Calculated properties

r²SCAN+rVV10 run on As2Se3 [C2/m, no. 12], Cu on the As site, on the 4i site with 6 Se neighbours at a mean 2.68 Å finished: Bader charge on Cu for defect charge state q = +2 = 0.43 e, Bader charge on Cu for defect charge state q = -1 = 0.52 e, Bader charge on Cu for defect charge state q = -2 = 0.41 e, Bader charge on Cu for defect charge state q = -4 = 0.40 e
r²SCAN+rVV10 run on clean Cu2O(111), top Cu atom (originally bonded to 1 O) carrying 1 acnac (the surface has 1 H on its O atoms; acnac = 4-iminopent-2-en-2-olate), 1.24 nm² cell (remark: its electronic state is in doubt) finished: Bader partial charge on the copper atom = 0.83 e, Σq_Bader over the ligands = -0.53 e, outward displacement Δz of the copper atom = 0.55 Å, shortest bond length between the Cu atom and the surface = 1.91 Å, number of bonds anchoring the copper atom to the surface that remain = 1
DFT-r2SCAN run on HfZrO4 [P-1, no. 2], Cu on the Hf site, an ordered alloy (remark: this charge state isn't settled) finished: Bader charge on Cu for defect charge state q = -1 = 1.46 e
r²SCAN+rVV10 run on 2H-WS2 [P63/mmc, no. 194], Cu in an interstitial position finished: Bader charge on Cu for defect charge state q = +1 = 0.58 e